First-principles data

According to r²SCAN, Ta substituting for Nb in A15 Nb3Ge in Pm-3n (1 in 24) (remark: doubtful: the cells may differ in a second way, such as a distortion that only some of them made, so their differences needn't come from the stated change) has an average distance from the dopant site to its 14 nearest neighbors of 2.983 Å. At the r²SCAN level, the (311) surface of alpha′-Ag3In in Pm-3m (3.7 Å film) shows a γ_surf of 0.88 J/m2. According to r²SCAN, a gallium substitutional on silicon in MgSnSi2O7 in C2 (1 in every 6 substituted) has an a-axis length of 6.516 Å, a unit-cell parameter b of 8.395 Å, a lattice parameter c of 4.721 Å, an average distance from the dopant site to its 4 nearest neighbors of 1.848 Å and a relative variation of the volume per atom of 1.459 %. At the LDA level, the (1 1 0) TiPdAu surface in I4mm (9.4 Å slab) (remark: doubtful: it includes the strain energy of another functional's geometry) shows a γ_surf of 1.77 J/m2. According to PBEsol, zinc gallium telluride in I-42m has an atomic volume of 29.5 Å3/atom. At the r2SCAN+D3(BJ) level, the (0 1 0) ordered Ga0.5Al0.5As0.5Sb0.5 surface in Cm (13.3 Å slab) shows a computed band-gap energy of 0.00 eV. According to HSE06, the (0 1 0) manganese gallium oxide surface in C2/m (7.5 Å slab) (remark: not the ground state) has a max. atomic spin moment m_s of 4.414 Bohr magnetons. At the PBEsol level, ScZr4N4 in I4/m shows a computed band-gap energy of 0.00 eV. According to HSE06, calcium monouranate in R-3m (remark: doubtful) has a hole eff. mass (directional harmonic avg.) of 1.664 m₀. At the r²SCAN level, a substitutional silver dopant in gold in Fm-3m (12.5% Ag-doped) shows an a-axis length of 4.120 Å, an average distance from the dopant site to its 12 nearest neighbors of 2.913 Å and a relative variation of the volume per atom of -0.279 %. According to r²SCAN, Co4NiSi5 in P4/m (remark: doubtful: the cell may not be fully relaxed) has an a-axis length of 6.301 Å and a lattice parameter c of 2.649 Å. According to LDA, the (100) surface of Y4Ga2O in I4/mmm (9.0 Å film) (remark: doubtful: it includes the strain energy of another functional's geometry) has a γ_surf of 1.23 J/m2. At the SevenNet-0 (machine-learned potential) level, a neutral titanium-on-copper antisite (12-fold site) in Ti3Cu4Si2 in P-62m (pure-element reservoirs, 27-atom supercell) shows an E_form of 0.08 eV. At the r²SCAN level, Ba3In2AsP3 in Cm shows an electron effective mass of 0.34 m₀. At the r²SCAN level, the (0 1 0) Ag5BiTe6 surface in C2/m (18.6 Å slab) shows a γ_surf of 0.41 J/m2. At the PBEsol level, a (11-20)-cut slab of MgTi3O6 (about 8 Å thick, orientation given in the ordered crystal's axes, with nitrogen in place of the outermost oxygen) shows a mean nearest-neighbor separation of 1.880 Å, a thickness t measured between outermost atomic centres of 6.931 Å and a shortest interatomic distance between a substituted site and the remainder of the film of 1.781 Å. At the MACE-MPA-0 (machine-learned potential) level, the (100) surface of LuCuCoP2 in I-4m2 (5.6 Å film) shows a γ_surf of 1.35 J/m2. According to WC, the (0 1 0) Ge3Se2Te surface in P21/m (10.1 Å slab) (remark: doubtful: it includes the strain energy of another functional's geometry) has a γ_surf of 0.37 J/m2. At the PBEsol level, the (010) surface of SrPtZn in Pnma (8.9 Å film) shows an E_vac − E_F of 3.19 eV. According to PBEsol, a neutral iodine-site vacancy in K2TeBr4I2 in C2/m (periodic cell with 36 atoms) (remark: doubtful) has a computed widest gap in the density of states around E_F of 0.808 eV. According to PBEsol, a hafnium substitutional on vanadium in Nb2VPt in P42/mmc (1 in every 8 substituted) (remark: doubtful) has an a-axis length of 5.065 Å, a lattice parameter c of 5.021 Å, an average distance from the dopant site to its 14 nearest neighbors of 2.988 Å and a relative variation of the volume per atom of 1.466 %. According to HSE06, Si6Ge5C in P31m has a ΔE_f of 0.10 eV/atom. At the PBEsol+DMFT level, the (100) surface of ScNbSi in P4/nmm (3.8 Å film) shows a largest screened d-shell local moment in the paramagnetic phase of 0.176 Bohr magnetons, a maximum equal-time d-shell moment of 1.760 Bohr magnetons and a mass enhancement factor of 1.077. According to LDA, Sn substituting for Sb (site 2 of 5) in In4Ga4As3Sb5 in Pmm2 (1 in 10) (remark: doubtful) has a net magnetic moment of the simulation cell (spin only) of 0.000 Bohr magnetons and a max. atomic spin moment m_s of 0.000 Bohr magnetons.